crystal, system, theory, remark, result
pristine TiN(100), "surface N atom (bonded to 5 Ti, and to Si of the adsorbate; 0.3 Å above the adsorbate-free surface's top heavy atom) beside intact adsorbed SiMeCl3, θ = 0.86 nm⁻²", r²SCAN on r²SCAN+rVV10 geometries, "at best metastable, as a reacted form is lower", ground-state QTAIM charge of N -2.07 e; atoms-in-molecules (AIM) charge on N with the core vacancy present and its charge counted -1.65 e
wurtzite AlN, "Li_Al–Ti_Al, q = -1", r2SCAN meta-GGA, -, atoms-in-molecules (AIM) charge of one nitrogen atom 1.3 Å from the defect's center -1.97 e; atoms-in-molecules (AIM) charge of one nitrogen atom 2.0 Å from the defect's center -2.35 e; mean QTAIM charge q(N) of 2 atoms 2.6 Å from the centre of the defect -2.16 e; mean QTAIM charge q(Al) of 2 atoms 2.7 Å from the centre of the defect 2.40 e; mean QTAIM charge q(N) of 2 atoms 3.1 Å from the centre of the defect -2.35 e; atoms-in-molecules (AIM) charge of one nitrogen atom 3.3 Å from the defect's center -2.18 e
bare GaN(10-10), "surface N atom (bonded to 3 Ga, and to W of the adsorbate; 0.1 Å above the adsorbate-free surface's top heavy atom) beside intact adsorbed WF6, coverage 1.01 per nm²", r²SCAN on r²SCAN+rVV10 geometries, "partly dissociated, with a bond stretched by over 18%", ground-state QTAIM charge of N -1.50 e; atoms-in-molecules (AIM) charge on N with the core vacancy present and its charge counted -1.28 e
adsorbate-free β-Si3N4(10-10), "surface N atom (bonded to 2 Si, and to Zr of the adsorbate; level with the adsorbate-free surface's top heavy atom; one of 2 alike) beside reacted ZrCl4 (split into Cl2Zr (on N and Si) and 2 × Cl (on Si)), θ = 0.76 nm⁻²", r²SCAN on r²SCAN+rVV10 geometries, other products may be lower, ground-state QTAIM charge of N -2.02 e; atoms-in-molecules (AIM) charge on N with the core vacancy present and its charge counted -1.59 e
"hydroxylated m-HfO2(-111) with 2.3 terminal OH, 2.3 bridging OH and 2.3 H2O per nm²", "N atom (bonded to 2 C and Hf; N-C 1.45 Å, N-Hf 2.07 Å; one of 2 alike) of intact adsorbed Hf(NMe2)4, θ = 0.76 nm⁻²", r²SCAN on r²SCAN+rVV10 geometries, "at best metastable, as a reacted form is lower; a bond of the surface opens", ground-state QTAIM charge of N -1.28 e; atoms-in-molecules (AIM) charge on N with the core vacancy present and its charge counted -1.20 e; adsorbate Bader electron gain in the core-hole state (overstates charge transfer) 0.13